Relaxed structures from a DFT study of an adlayer of Me-amd on Al-terminated Ni2Al3(10-11)

They can include metastable forms and reference structures, such as a clean host or a free molecule. Learned potentials proposed many of the starting structures, and made any amorphous part.

A slab (Al60C16H36N8Ni30), relaxed in rev-vdW-DF2 with the first 50 atoms held:
150
Lattice="11.7163 0 0 -5.5533 10.3166 0 0 0 27.5" pbc="T T F"
Al 5.361 1.13 6
Al 1.908 3.193 6
Al -1.546 5.256 6
Al 6.716 7.32 6
Al 3.262 9.383 6
Al 2.685 0.572 6.108
Al 8.154 1.882 6.054
Al -0.769 2.635 6.108
Al 4.7 3.946 6.054
Al 7.493 4.698 6.108
Al 1.246 6.009 6.054
Al 4.039 6.762 6.108
Al -2.208 8.072 6.054
Al 0.585 8.825 6.108
Al 6.055 10.136 6.054
Ni 9.837 0.777 7.418
Ni 6.383 2.841 7.418
Ni 2.929 4.904 7.418
Ni -0.524 6.967 7.418
Ni -3.978 9.031 7.418
Ni 7.162 0.221 7.528
Ni 3.708 2.284 7.528
Ni 0.254 4.348 7.528
Ni -3.2 6.411 7.528
Ni 5.063 8.474 7.528
Al 2.598 0.427 8.839
Al -0.856 2.49 8.839
Al 7.407 4.553 8.839
Al 3.953 6.617 8.839
Al 0.499 8.68 8.839
Al 5.391 1.179 8.892
Al 8.184 1.932 8.946
Al 1.937 3.243 8.892
Al 4.73 3.995 8.946
Al -1.517 5.306 8.892
Al 1.276 6.059 8.946
Al 6.746 7.369 8.892
Al -2.178 8.122 8.946
Al 3.292 9.433 8.892
Al 6.085 10.185 8.946
Ni 7.074 0.074 10.257
Ni 3.62 2.138 10.257
Ni 0.166 4.201 10.257
Ni -3.287 6.264 10.257
Ni 4.975 8.328 10.257
Ni 0.945 1.582 10.366
Ni 9.207 3.645 10.366
Ni 5.753 5.708 10.366
Ni 2.299 7.771 10.366
Ni -1.155 9.835 10.366
Al -2.228 8 11.626
Al 2.61 0.442 11.68
Al 5.414 1.262 11.697
Al 8.091 1.797 11.702
Al -0.845 2.535 11.734
Al 1.987 3.3 11.72
Al 4.646 3.879 11.697
Al -1.474 5.38 11.691
Al 1.219 5.915 11.707
Al 6.806 7.438 11.695
Al 3.324 9.499 11.713
Al 5.983 10.048 11.694
Al 7.439 4.599 11.758
Al 3.997 6.681 11.783
Al 0.551 8.732 11.754
Ni 0.822 1.422 13.147
Ni 9.099 3.441 13.247
Ni -0.428 7.052 13.22
Ni -3.92 9.167 13.244
Ni -1.257 9.631 13.191
Ni 9.879 0.866 13.271
Ni 6.428 2.955 13.271
Ni 2.985 5.026 13.295
Ni 5.662 5.509 13.254
Ni 2.199 7.574 13.291
Al 5.427 1.1 14.293
Al 1.803 3.284 14.33
Al -1.423 5.194 14.291
Al 6.649 7.386 14.295
Al -2.401 7.716 14.337
Al 3.296 9.371 14.323
Al 2.766 0.761 14.361
Al 8.018 1.732 14.65
Al -0.783 2.546 14.577
Al 4.552 3.76 14.623
Al 7.531 4.673 14.628
Al 0.559 8.814 14.621
Al 1.159 5.921 14.738
Al 4.075 6.691 14.678
Al 5.991 10.023 14.653
H -1.198 10.068 16.44
N 0.252 0.15 16.549
N -0.6 2.315 16.512
N 0.167 8.492 16.532
N 7.96 2.049 16.612
N 4.521 4.039 16.584
N 7.635 4.375 16.601
N 4.339 6.378 16.63
H 4.141 2.002 16.745
N 1.137 6.37 16.702
H -4.522 8.541 16.729
H -1.855 3.949 16.788
H 7.203 6.409 16.769
H 4.129 8.449 16.794
H 2.354 10.285 16.791
H -0.175 4.312 17.038
C 0.055 1.338 17.142
H 2.017 4.505 17.076
C -0.931 3.547 17.216
C 4.547 5.203 17.246
C -0.661 9.488 17.207
C 7.855 3.22 17.255
C 0.596 7.46 17.267
C -4.52 9.484 17.292
C 8.137 0.842 17.42
C 4.507 2.817 17.386
C 7.714 5.629 17.352
H -3.463 9.786 17.403
H -2.953 5.97 17.473
C 4.273 7.582 17.456
C 1.657 5.378 17.639
H 9.179 0.732 17.779
H 5.508 2.53 17.751
H -0.073 10.206 17.808
H -1.42 9.023 17.858
H 5.201 7.767 18.022
H 3.822 2.888 18.25
H 2.489 5.788 18.218
H 3.431 7.559 18.175
H 7.459 0.807 18.29
H -1.081 3.409 18.296
H 7.241 5.587 18.34
H -4.93 9.288 18.299
H 0.905 5.039 18.369
H 1.699 1.23 18.519
C 0.652 1.566 18.515
C 4.784 5.159 18.746
H 0.642 2.621 18.801
C 8.03 3.215 18.766
C 0.443 7.517 18.776
H 5.547 4.412 18.99
H 8.778 2.472 19.066
H 5.101 6.125 19.147
H -0.442 6.941 19.099
H 0.324 8.544 19.132
H 8.354 4.187 19.15
H 0.125 0.988 19.292
H 7.092 2.943 19.276
H 3.873 4.858 19.289
H 1.312 7.085 19.285

A slab (Al60C16H36N8Ni30), relaxed in rev-vdW-DF2 with the first 50 atoms held:
150
Lattice="11.7163 0 0 -5.5533 10.3166 0 0 0 27.5" pbc="T T F"
Al 5.361 1.13 6
Al 1.908 3.193 6
Al -1.546 5.256 6
Al 6.716 7.32 6
Al 3.262 9.383 6
Al 2.685 0.572 6.108
Al 8.154 1.882 6.054
Al -0.769 2.635 6.108
Al 4.7 3.946 6.054
Al 7.493 4.698 6.108
Al 1.246 6.009 6.054
Al 4.039 6.762 6.108
Al -2.208 8.072 6.054
Al 0.585 8.825 6.108
Al 6.055 10.136 6.054
Ni 9.837 0.777 7.418
Ni 6.383 2.841 7.418
Ni 2.929 4.904 7.418
Ni -0.524 6.967 7.418
Ni -3.978 9.031 7.418
Ni 7.162 0.221 7.528
Ni 3.708 2.284 7.528
Ni 0.254 4.348 7.528
Ni -3.2 6.411 7.528
Ni 5.063 8.474 7.528
Al 2.598 0.427 8.839
Al -0.856 2.49 8.839
Al 7.407 4.553 8.839
Al 3.953 6.617 8.839
Al 0.499 8.68 8.839
Al 5.391 1.179 8.892
Al 8.184 1.932 8.946
Al 1.937 3.243 8.892
Al 4.73 3.995 8.946
Al -1.517 5.306 8.892
Al 1.276 6.059 8.946
Al 6.746 7.369 8.892
Al -2.178 8.122 8.946
Al 3.292 9.433 8.892
Al 6.085 10.185 8.946
Ni 7.074 0.074 10.257
Ni 3.62 2.138 10.257
Ni 0.166 4.201 10.257
Ni -3.287 6.264 10.257
Ni 4.975 8.328 10.257
Ni 0.945 1.582 10.366
Ni 9.207 3.645 10.366
Ni 5.753 5.708 10.366
Ni 2.299 7.771 10.366
Ni -1.155 9.835 10.366
Al 4.677 3.874 11.632
Al 5.434 1.256 11.689
Al 8.127 1.787 11.706
Al 1.996 3.312 11.695
Al 7.455 4.603 11.749
Al -1.483 5.374 11.709
Al 1.177 5.922 11.691
Al 3.971 6.64 11.691
Al 6.772 7.455 11.688
Al -2.269 7.988 11.7
Al 0.511 8.726 11.733
Al 3.34 9.49 11.722
Al 5.999 10.069 11.699
Al 2.631 0.475 11.758
Al -0.811 2.552 11.78
Ni 2.181 7.608 13.15
Ni 6.48 2.929 13.226
Ni 2.987 5.038 13.245
Ni 5.654 5.506 13.199
Ni -1.266 9.629 13.247
Ni 9.893 0.899 13.296
Ni 0.853 1.385 13.256
Ni 9.111 3.445 13.278
Ni -0.482 7.058 13.265
Ni -3.936 9.149 13.269
Al 5.473 1.072 14.288
Al 1.846 3.255 14.295
Al -1.511 5.248 14.315
Al 6.763 7.306 14.278
Al 3.17 9.464 14.336
Al 4.515 3.605 14.353
Al 4.113 6.926 14.389
Al 2.719 0.541 14.627
Al 7.491 4.699 14.607
Al 1.177 5.892 14.647
Al -2.349 7.913 14.647
Al 0.575 8.738 14.571
Al 5.91 9.966 14.634
Al 8.062 1.791 14.728
Al -0.736 2.574 14.675
N 7.134 4.415 16.534
N 1.586 6.325 16.548
N 0.754 8.498 16.505
N 2.806 0.24 16.596
N -0.506 2.277 16.634
N -2.397 8.234 16.61
N 5.854 10.257 16.597
N 7.955 2.227 16.686
H 6.743 6.454 16.664
H 2.337 2.265 16.765
H -0.668 4.354 16.773
H 2.281 4.372 16.756
H -2.383 6.154 16.794
H 5.441 8.227 16.763
H -0.516 10.117 16.797
H 6.716 0.186 16.998
H 9.013 0.469 17.095
C 1.401 7.517 17.138
C 7.353 3.298 17.232
C 6.522 5.539 17.233
C 0.422 9.729 17.206
C -0.306 1.106 17.258
C 2.327 5.323 17.304
H 5.421 5.454 17.29
C -2.516 9.405 17.252
C 2.851 1.491 17.353
C -0.595 3.488 17.448
H 3.399 5.578 17.405
C -2.182 7.035 17.422
C 5.826 9.036 17.4
H 3.892 1.848 17.495
C 8.523 1.285 17.646
H -1.137 6.957 17.778
H 6.825 8.736 17.76
H -1.487 3.494 18.104
H 0.295 3.652 18.077
H 6.923 5.68 18.249
H 7.79 0.831 18.33
H 2.36 1.436 18.333
H 9.26 1.789 18.283
H 1.915 5.162 18.316
H -2.859 6.98 18.291
H 5.148 9.117 18.268
H 0.299 9.6 18.291
H 3.021 7.351 18.539
C 1.994 7.744 18.513
C 6.886 3.233 18.674
C -0.106 1.064 18.763
H 5.968 3.816 18.812
H 2.04 8.805 18.77
C -2.34 9.412 18.763
H 0.654 0.321 19.029
H 6.675 2.201 18.976
H 3.552 0.067 19.134
H -1.604 8.662 19.073
H 0.197 2.033 19.171
H 10.686 0.763 19.281
H 1.426 7.218 19.299
H -3.284 9.164 19.275
H 7.643 3.633 19.371

A slab (Al60C20H45N10Ni30), relaxed in rev-vdW-DF2 with the first 50 atoms held:
165
Lattice="11.7163 0 0 -5.5533 10.3166 0 0 0 27.5" pbc="T T F"
Al 5.361 1.13 6
Al 1.908 3.193 6
Al -1.546 5.256 6
Al 6.716 7.32 6
Al 3.262 9.383 6
Al 2.685 0.572 6.108
Al 8.154 1.882 6.054
Al -0.769 2.635 6.108
Al 4.7 3.946 6.054
Al 7.493 4.698 6.108
Al 1.246 6.009 6.054
Al 4.039 6.762 6.108
Al -2.208 8.072 6.054
Al 0.585 8.825 6.108
Al 6.055 10.136 6.054
Ni 9.837 0.777 7.418
Ni 6.383 2.841 7.418
Ni 2.929 4.904 7.418
Ni -0.524 6.967 7.418
Ni -3.978 9.031 7.418
Ni 7.162 0.221 7.528
Ni 3.708 2.284 7.528
Ni 0.254 4.348 7.528
Ni -3.2 6.411 7.528
Ni 5.063 8.474 7.528
Al 2.598 0.427 8.839
Al -0.856 2.49 8.839
Al 7.407 4.553 8.839
Al 3.953 6.617 8.839
Al 0.499 8.68 8.839
Al 5.391 1.179 8.892
Al 8.184 1.932 8.946
Al 1.937 3.243 8.892
Al 4.73 3.995 8.946
Al -1.517 5.306 8.892
Al 1.276 6.059 8.946
Al 6.746 7.369 8.892
Al -2.178 8.122 8.946
Al 3.292 9.433 8.892
Al 6.085 10.185 8.946
Ni 7.074 0.074 10.257
Ni 3.62 2.138 10.257
Ni 0.166 4.201 10.257
Ni -3.287 6.264 10.257
Ni 4.975 8.328 10.257
Ni 0.945 1.582 10.366
Ni 9.207 3.645 10.366
Ni 5.753 5.708 10.366
Ni 2.299 7.771 10.366
Ni -1.155 9.835 10.366
Al 1.999 3.334 11.65
Al 2.621 0.459 11.724
Al 5.426 1.246 11.711
Al 8.101 1.821 11.672
Al 4.662 3.857 11.701
Al -1.472 5.381 11.707
Al 1.188 5.944 11.684
Al 3.986 6.654 11.736
Al 6.78 7.439 11.711
Al -2.266 7.986 11.708
Al 3.341 9.528 11.651
Al 6.007 10.047 11.693
Al -0.818 2.548 11.75
Al 7.458 4.625 11.777
Al 0.542 8.745 11.77
Ni 9.909 0.891 13.241
Ni 0.831 1.391 13.211
Ni 9.107 3.462 13.232
Ni 5.678 5.489 13.241
Ni 2.194 7.569 13.226
Ni -1.25 9.654 13.216
Ni 6.433 2.949 13.25
Ni 2.99 5.025 13.25
Ni -0.5 7.115 13.275
Ni -3.923 9.138 13.266
Al 1.881 3.239 14.211
Al 3.311 9.361 14.211
Al 5.373 1.14 14.315
Al -1.661 5.357 14.304
Al 6.84 7.25 14.31
Al 2.718 0.614 14.5
Al 8.019 1.664 14.508
Al 4.111 6.743 14.541
Al -0.767 2.63 14.617
Al 1.071 5.843 14.553
Al 5.955 9.982 14.638
Al 4.581 3.81 14.679
Al 7.49 4.53 14.727
Al -2.304 8.073 14.733
Al 0.609 8.787 14.673
N 2.766 0.553 16.447
N 7.996 1.748 16.455
N 1.057 6.05 16.509
N 4.174 6.56 16.493
N 11.548 0.042 16.616
N -0.802 2.311 16.601
H 2.982 2.615 16.591
H 2.219 10.007 16.578
H 1.343 2.041 16.719
H 1.034 3.984 16.679
N 7.579 4.018 16.672
N 4.701 4.294 16.663
H -1.083 4.381 16.73
N 0.525 8.317 16.658
N -2.367 8.602 16.678
H 4.216 8.627 16.652
H 9.406 0.253 16.763
H 6.354 8.305 16.819
H 2.594 4.702 16.939
H 2.644 7.925 16.901
H 5.651 0.021 17.006
C 8.376 0.481 17.034
C 2.367 1.818 17.021
H 5.118 2.274 17.016
H 7.316 6.05 16.999
H -2.112 6.572 17.011
C 1.533 4.837 17.147
C 3.702 7.782 17.119
C 7.785 2.807 17.221
C 4.462 5.492 17.232
C 0.767 7.123 17.238
C -2.562 9.816 17.22
C -0.504 1.176 17.258
C -1.08 3.506 17.4
C 6.283 9.198 17.46
C 4.932 3.195 17.592
C 7.489 5.137 17.586
C -2.277 7.486 17.596
C 0.284 9.417 17.582
H 9.664 3.478 17.888
H -4.488 9.287 17.994
H 8.275 0.423 18.125
H 2.426 1.873 18.116
H 5.789 3.378 18.235
H -0.328 3.682 18.178
H 1.377 4.788 18.232
H 8.423 5.266 18.158
H -3.209 7.365 18.175
H 3.847 7.833 18.206
H 5.51 9.017 18.218
H -0.574 9.226 18.219
H 4.077 3.02 18.261
H 6.677 5.048 18.319
H -1.458 7.569 18.323
H 1.132 9.596 18.259
C 7.779 2.603 18.74
C 4.44 5.636 18.748
C -2.506 10.037 18.735
C -0.558 1.139 18.773
C 0.79 6.994 18.756
H 3.828 0.458 18.977
H 7.002 1.875 19.019
H 2.109 0.125 19.13
H 10.391 0.423 19.107
H 8.732 2.195 19.096
H 3.409 5.775 19.102
H 0.214 6.118 19.083
H 5.021 6.512 19.067
H 1.823 6.862 19.111
H 0.393 0.792 19.198
H -0.785 2.109 19.22
H 7.595 3.526 19.295
H 4.838 4.765 19.271
H 0.389 7.867 19.272
H -2.298 9.12 19.294

A slab (Al60C20H45N10Ni30), relaxed in rev-vdW-DF2 with the first 50 atoms held:
165
Lattice="11.7163 0 0 -5.5533 10.3166 0 0 0 27.5" pbc="T T F"
Al 5.361 1.13 6
Al 1.908 3.193 6
Al -1.546 5.256 6
Al 6.716 7.32 6
Al 3.262 9.383 6
Al 2.685 0.572 6.108
Al 8.154 1.882 6.054
Al -0.769 2.635 6.108
Al 4.7 3.946 6.054
Al 7.493 4.698 6.108
Al 1.246 6.009 6.054
Al 4.039 6.762 6.108
Al -2.208 8.072 6.054
Al 0.585 8.825 6.108
Al 6.055 10.136 6.054
Ni 9.837 0.777 7.418
Ni 6.383 2.841 7.418
Ni 2.929 4.904 7.418
Ni -0.524 6.967 7.418
Ni -3.978 9.031 7.418
Ni 7.162 0.221 7.528
Ni 3.708 2.284 7.528
Ni 0.254 4.348 7.528
Ni -3.2 6.411 7.528
Ni 5.063 8.474 7.528
Al 2.598 0.427 8.839
Al -0.856 2.49 8.839
Al 7.407 4.553 8.839
Al 3.953 6.617 8.839
Al 0.499 8.68 8.839
Al 5.391 1.179 8.892
Al 8.184 1.932 8.946
Al 1.937 3.243 8.892
Al 4.73 3.995 8.946
Al -1.517 5.306 8.892
Al 1.276 6.059 8.946
Al 6.746 7.369 8.892
Al -2.178 8.122 8.946
Al 3.292 9.433 8.892
Al 6.085 10.185 8.946
Ni 7.074 0.074 10.257
Ni 3.62 2.138 10.257
Ni 0.166 4.201 10.257
Ni -3.287 6.264 10.257
Ni 4.975 8.328 10.257
Ni 0.945 1.582 10.366
Ni 9.207 3.645 10.366
Ni 5.753 5.708 10.366
Ni 2.299 7.771 10.366
Ni -1.155 9.835 10.366
Al 5.455 1.272 11.648
Al 8.118 1.793 11.703
Al 1.98 3.316 11.712
Al 4.64 3.881 11.687
Al 7.438 4.589 11.731
Al -1.482 5.378 11.706
Al 1.19 5.922 11.708
Al 6.795 7.463 11.653
Al -2.256 7.986 11.691
Al 0.521 8.711 11.719
Al 3.329 9.5 11.71
Al 6.004 10.073 11.677
Al 2.637 0.488 11.754
Al -0.801 2.561 11.778
Al 3.997 6.682 11.769
Ni 0.849 1.397 13.24
Ni 9.134 3.427 13.234
Ni 5.648 5.511 13.224
Ni 2.209 7.594 13.212
Ni -3.907 9.144 13.242
Ni -1.268 9.644 13.21
Ni 9.893 0.888 13.255
Ni 6.444 2.967 13.251
Ni 2.957 5.052 13.279
Ni -0.465 7.073 13.259
Al 5.326 1.185 14.208
Al 6.753 7.31 14.214
Al 1.81 3.284 14.314
Al -1.406 5.178 14.3
Al 3.272 9.402 14.315
Al 7.576 4.697 14.525
Al 0.621 8.869 14.486
Al 5.923 9.92 14.526
Al 2.687 0.549 14.629
Al 4.535 3.796 14.566
Al -2.308 7.9 14.625
Al 8.036 1.761 14.677
Al -0.766 2.471 14.729
Al 1.155 6.012 14.732
Al 4.062 6.734 14.675
N 0.678 8.818 16.43
H 6.464 0.562 16.546
N 4.505 4.012 16.524
N 7.621 4.525 16.475
N 5.907 10.015 16.478
N 2.684 0.198 16.604
H 7.661 6.593 16.646
H 5.706 7.955 16.624
N -2.239 8.244 16.609
H 4.823 0.005 16.708
H 4.486 1.947 16.683
N -0.677 1.969 16.676
N 8.151 2.26 16.657
N 3.972 6.279 16.663
N 1.091 6.551 16.674
H 2.356 2.259 16.795
H 6.084 5.889 16.832
H -1.934 6.179 16.751
H -4.383 8.539 16.807
H 8.575 0.245 17.03
H 6.036 2.666 17.003
H -0.899 4.006 16.983
H 1.385 4.527 17.024
H 3.557 8.305 16.993
C 0.296 10.092 16.995
C 7.133 5.745 17.09
C 6.299 8.757 17.072
C 11.232 0.761 17.235
C 4.968 2.798 17.172
C 7.911 3.461 17.22
C 4.215 5.089 17.248
C 0.885 7.766 17.208
C -2.536 9.383 17.256
C 2.394 1.365 17.439
C -1.964 7.055 17.419
C 8.382 1.171 17.595
C -0.756 3.096 17.581
C 1.192 5.442 17.6
C 3.732 7.388 17.579
H 1.432 1.292 17.942
H -1.005 7.096 17.932
H 0.379 10.156 18.086
H 9.232 1.367 18.24
H 3.148 1.533 18.217
H 0.173 3.208 18.166
H 0.257 5.304 18.168
H 7.235 5.792 18.182
H -2.733 6.872 18.18
H 2.867 7.211 18.212
H 6.2 8.709 18.164
H 7.524 0.999 18.263
H 4.771 2.745 18.251
H -1.582 3.035 18.301
H 1.998 5.551 18.336
H 4.577 7.567 18.258
C 7.894 3.616 18.735
C 0.889 7.99 18.724
C 11.178 0.565 18.754
C 4.241 4.967 18.766
C -2.489 9.432 18.771
H 8.46 4.505 19.044
H 1.667 8.72 18.995
H 4.846 10.146 19.01
H 6.862 3.737 19.095
H 3.649 4.104 19.1
H 5.271 4.816 19.119
H -0.063 8.405 19.074
H -1.709 10.135 19.105
H 0.402 0.17 19.154
H -2.284 8.46 19.225
H -3.434 9.802 19.187
H -0.749 1.49 19.298
H 8.311 2.756 19.263
H 3.857 5.851 19.278
H 1.07 7.073 19.292

A slab (Al60C20H45N10Ni30), relaxed in rev-vdW-DF2 with the first 50 atoms held:
165
Lattice="11.7163 0 0 -5.5533 10.3166 0 0 0 27.5" pbc="T T F"
Al 5.361 1.13 6
Al 1.908 3.193 6
Al -1.546 5.256 6
Al 6.716 7.32 6
Al 3.262 9.383 6
Al 2.685 0.572 6.108
Al 8.154 1.882 6.054
Al -0.769 2.635 6.108
Al 4.7 3.946 6.054
Al 7.493 4.698 6.108
Al 1.246 6.009 6.054
Al 4.039 6.762 6.108
Al -2.208 8.072 6.054
Al 0.585 8.825 6.108
Al 6.055 10.136 6.054
Ni 9.837 0.777 7.418
Ni 6.383 2.841 7.418
Ni 2.929 4.904 7.418
Ni -0.524 6.967 7.418
Ni -3.978 9.031 7.418
Ni 7.162 0.221 7.528
Ni 3.708 2.284 7.528
Ni 0.254 4.348 7.528
Ni -3.2 6.411 7.528
Ni 5.063 8.474 7.528
Al 2.598 0.427 8.839
Al -0.856 2.49 8.839
Al 7.407 4.553 8.839
Al 3.953 6.617 8.839
Al 0.499 8.68 8.839
Al 5.391 1.179 8.892
Al 8.184 1.932 8.946
Al 1.937 3.243 8.892
Al 4.73 3.995 8.946
Al -1.517 5.306 8.892
Al 1.276 6.059 8.946
Al 6.746 7.369 8.892
Al -2.178 8.122 8.946
Al 3.292 9.433 8.892
Al 6.085 10.185 8.946
Ni 7.074 0.074 10.257
Ni 3.62 2.138 10.257
Ni 0.166 4.201 10.257
Ni -3.287 6.264 10.257
Ni 4.975 8.328 10.257
Ni 0.945 1.582 10.366
Ni 9.207 3.645 10.366
Ni 5.753 5.708 10.366
Ni 2.299 7.771 10.366
Ni -1.155 9.835 10.366
Al 5.454 1.26 11.68
Al 8.116 1.798 11.717
Al 1.98 3.321 11.706
Al 4.64 3.86 11.708
Al 7.442 4.584 11.732
Al -1.488 5.378 11.707
Al 1.18 5.925 11.704
Al 3.974 6.647 11.715
Al 6.792 7.457 11.653
Al -2.257 7.99 11.686
Al 0.518 8.722 11.72
Al 3.351 9.512 11.673
Al 6.014 10.069 11.688
Al 2.637 0.495 11.755
Al -0.796 2.561 11.782
Ni 9.14 3.425 13.247
Ni 5.661 5.514 13.194
Ni -0.468 7.077 13.246
Ni 2.197 7.623 13.188
Ni -3.903 9.134 13.225
Ni -1.274 9.662 13.213
Ni 9.911 0.901 13.269
Ni 0.85 1.376 13.263
Ni 6.434 2.981 13.279
Ni 2.959 5.052 13.268
Al 6.78 7.301 14.211
Al 3.178 9.495 14.246
Al 5.247 1.257 14.258
Al 1.867 3.257 14.309
Al -1.389 5.17 14.299
Al 7.587 4.705 14.53
Al 4.106 6.846 14.479
Al 0.569 8.876 14.503
Al 2.657 0.483 14.636
Al -2.314 7.864 14.617
Al 5.912 9.858 14.579
Al 8.021 1.79 14.709
Al -0.733 2.469 14.733
Al 4.557 3.92 14.688
Al 1.164 6.018 14.706
N 3.986 6.684 16.433
N 7.63 4.518 16.481
N 0.558 8.798 16.45
N 2.723 0.128 16.583
H 6.532 0.521 16.613
N 4.484 4.417 16.628
N 1.085 6.544 16.647
H 7.775 6.59 16.634
H 6.228 7.95 16.637
N -2.26 8.166 16.603
H 2.675 8.294 16.589
H 4.331 8.739 16.604
N 6.011 10.004 16.57
N -0.584 1.977 16.682
H 2.688 2.208 16.729
N 8.123 2.257 16.7
H 4.848 0.113 16.764
H 6.173 5.952 16.816
H -1.794 6.136 16.78
H 5.129 2.466 16.981
H -0.867 4.016 16.964
H 1.414 4.521 16.971
C 3.643 7.98 16.977
C 0.298 10.096 17.042
H 8.618 0.26 17.058
C 7.212 5.767 17.08
C 7.93 3.471 17.244
C 4.224 5.614 17.191
C 0.868 7.746 17.206
C -2.507 9.318 17.24
C -0.353 0.798 17.276
C 6.321 8.797 17.323
C 2.629 1.333 17.394
C -1.905 7.017 17.432
C 8.432 1.179 17.632
C -0.681 3.118 17.569
C 4.884 3.37 17.554
C 1.255 5.433 17.563
H -4.377 8.795 17.711
H 1.692 1.415 17.957
H -0.965 7.151 17.966
H 3.454 1.393 18.112
H 0.253 3.265 18.132
H 5.762 3.65 18.139
H 3.623 8.04 18.072
H 0.389 10.122 18.135
H 9.317 1.392 18.226
H 0.361 5.295 18.194
H 2.11 5.54 18.238
H 7.315 5.816 18.172
H -2.664 6.784 18.191
H 5.653 8.616 18.175
H 7.612 0.986 18.343
H -1.487 3.028 18.305
H 4.09 3.126 18.274
C 4.321 5.728 18.705
C 1.06 7.953 18.707
C -0.332 0.664 18.799
C 8.069 3.692 18.752
C -2.396 9.373 18.759
H 8.8 4.49 18.947
H 1.738 8.799 18.883
H 5.378 5.733 19.013
H 0.563 0.131 19.138
H 10.53 0.054 19.134
H 3.866 6.641 19.097
H -1.397 9.721 19.062
H 7.127 4.008 19.22
H 3.848 4.876 19.209
H 1.488 7.075 19.197
H 0.119 8.185 19.226
H -2.561 8.395 19.221
H -3.112 10.074 19.196
H -0.372 1.621 19.326
H 8.394 2.797 19.287

A slab (Al60C20H45N10Ni30), relaxed in rev-vdW-DF2 with the first 50 atoms held:
165
Lattice="11.7163 0 0 -5.5533 10.3166 0 0 0 27.5" pbc="T T F"
Al 5.361 1.13 6
Al 1.908 3.193 6
Al -1.546 5.256 6
Al 6.716 7.32 6
Al 3.262 9.383 6
Al 2.685 0.572 6.108
Al 8.154 1.882 6.054
Al -0.769 2.635 6.108
Al 4.7 3.946 6.054
Al 7.493 4.698 6.108
Al 1.246 6.009 6.054
Al 4.039 6.762 6.108
Al -2.208 8.072 6.054
Al 0.585 8.825 6.108
Al 6.055 10.136 6.054
Ni 9.837 0.777 7.418
Ni 6.383 2.841 7.418
Ni 2.929 4.904 7.418
Ni -0.524 6.967 7.418
Ni -3.978 9.031 7.418
Ni 7.162 0.221 7.528
Ni 3.708 2.284 7.528
Ni 0.254 4.348 7.528
Ni -3.2 6.411 7.528
Ni 5.063 8.474 7.528
Al 2.598 0.427 8.839
Al -0.856 2.49 8.839
Al 7.407 4.553 8.839
Al 3.953 6.617 8.839
Al 0.499 8.68 8.839
Al 5.391 1.179 8.892
Al 8.184 1.932 8.946
Al 1.937 3.243 8.892
Al 4.73 3.995 8.946
Al -1.517 5.306 8.892
Al 1.276 6.059 8.946
Al 6.746 7.369 8.892
Al -2.178 8.122 8.946
Al 3.292 9.433 8.892
Al 6.085 10.185 8.946
Ni 7.074 0.074 10.257
Ni 3.62 2.138 10.257
Ni 0.166 4.201 10.257
Ni -3.287 6.264 10.257
Ni 4.975 8.328 10.257
Ni 0.945 1.582 10.366
Ni 9.207 3.645 10.366
Ni 5.753 5.708 10.366
Ni 2.299 7.771 10.366
Ni -1.155 9.835 10.366
Al 5.453 1.259 11.68
Al 8.116 1.797 11.716
Al 1.979 3.32 11.706
Al 4.639 3.86 11.708
Al 7.442 4.583 11.733
Al -1.488 5.377 11.707
Al 1.179 5.924 11.703
Al 3.974 6.647 11.715
Al 6.791 7.457 11.653
Al -2.257 7.989 11.685
Al 0.518 8.721 11.72
Al 3.351 9.511 11.674
Al 6.014 10.068 11.688
Al 2.636 0.494 11.756
Al -0.797 2.56 11.783
Ni 9.139 3.423 13.248
Ni 5.659 5.512 13.195
Ni -0.469 7.074 13.245
Ni 2.195 7.622 13.187
Ni -3.904 9.132 13.225
Ni -1.276 9.659 13.213
Ni 9.909 0.899 13.269
Ni 0.849 1.373 13.264
Ni 6.433 2.979 13.279
Ni 2.958 5.05 13.267
Al 6.779 7.298 14.211
Al 3.177 9.493 14.247
Al 5.244 1.254 14.258
Al 1.866 3.254 14.31
Al -1.39 5.167 14.299
Al 7.586 4.703 14.53
Al 4.104 6.843 14.481
Al 0.568 8.873 14.502
Al 2.656 0.48 14.638
Al -2.316 7.859 14.616
Al 5.91 9.854 14.578
Al 8.018 1.787 14.708
Al -0.735 2.465 14.735
Al 4.554 3.918 14.687
Al 1.163 6.015 14.704
N 3.98 6.678 16.434
N 0.553 8.792 16.449
N 7.623 4.514 16.482
N 2.72 0.119 16.585
H 6.527 0.515 16.608
N 4.476 4.411 16.626
N 1.08 6.537 16.645
H 7.763 6.586 16.634
H 6.215 7.942 16.63
N -2.262 8.156 16.603
H 2.667 8.287 16.598
H 4.323 8.734 16.606
N 6.007 9.996 16.569
N -0.591 1.969 16.684
H 2.663 2.198 16.739
N 8.117 2.253 16.7
H 4.843 0.107 16.77
H 6.163 5.945 16.819
H -1.819 6.121 16.774
H 5.113 2.457 16.976
H -0.875 4.007 16.968
H 1.407 4.514 16.967
C 3.637 7.974 16.981
C 0.295 10.09 17.042
H 8.611 0.256 17.059
C 7.203 5.762 17.082
C 7.921 3.466 17.245
C 4.215 5.606 17.191
C 0.859 7.739 17.205
C -2.508 9.308 17.241
C -0.362 0.788 17.277
C 6.317 8.787 17.317
C 2.616 1.32 17.4
C -1.914 7.002 17.428
C 8.424 1.175 17.632
C -0.69 3.109 17.573
C 4.873 3.361 17.551
C 1.246 5.425 17.56
H -4.378 8.78 17.698
H 1.682 1.388 17.969
H -0.968 7.123 17.953
H 3.443 1.386 18.117
H 0.245 3.256 18.136
H 5.752 3.636 18.136
H 3.622 8.032 18.076
H 0.394 10.116 18.134
H 9.308 1.388 18.227
H 0.35 5.285 18.186
H 2.098 5.531 18.239
H 7.307 5.811 18.173
H -2.67 6.778 18.192
H 5.653 8.607 18.174
H 7.603 0.982 18.342
H -1.496 3.018 18.308
H 4.077 3.118 18.27
C 4.307 5.718 18.706
C 1.039 7.944 18.708
C -0.349 0.65 18.799
C 8.058 3.686 18.753
C -2.393 9.369 18.759
H 8.791 4.482 18.95
H 1.74 8.771 18.888
H 5.364 5.732 19.015
H 10.512 0.039 19.129
H 0.544 0.116 19.142
H 3.843 6.626 19.098
H -1.421 9.791 19.056
H 7.115 4.006 19.218
H 3.842 4.861 19.207
H 1.435 7.056 19.206
H 0.099 8.207 19.213
H -2.486 8.384 19.225
H -3.155 10.019 19.199
H -0.391 1.606 19.328
H 8.378 2.79 19.288
